DFT results

At the BEEF-vdW, on RPBE's structures level, orthorhombic Hf3Si2S (001) (Pmmn) (slab: large) shows an adsorption energy of O by BEEF-vdW of -0.55 eV.
At the BEEF-vdW, on RPBE's structures level, rhombohedral Y2Pd6B (10-11) (R-3m) (slab: large) shows an adsorption energy of O by BEEF-vdW of 0.01 eV.